Simulation summary

formula & system & theory & remark & result \\
\hline
zinc-blende Ge$_{0.5}$Si$_{0.5}$ & Ni at an interstitial site, dopant-favourable growth limit, μ_Ni − μ_Ni(elemental) = -1.05 eV & r²SCAN with HSE06 band edges & a lower state may be missing; not checked against measurements & formation energy with Fermi level at valence band top (charge 0) 2.17 eV; formation energy with Fermi level in mid gap 2.17 eV \\
amorphous indium gallium zinc oxide with an atomic ratio of In:Ga:Zn = 1:3:6 & O atom (bonded to 1 Ga and 2 Zn at 1.83 to 2.13 Å), defect-free quenched configuration #2 & LAK on r²SCAN geometries & such values missed their lab check; a learned potential made the glass & quadrupole coupling C_Q of ¹⁷O 5.16 MHz \\